Computed values

r2SCAN meta-GGA gives a pair of substitutional silicon (replacing ruthenium) and interstitial nitrogen atoms in Ru (P6_3/mmc) (96-site supercell, pair distance 1.70 Å, no shared host neighbors, N coordinated to 4 Ru) a d_min(N-Ru) of 1.93 Å.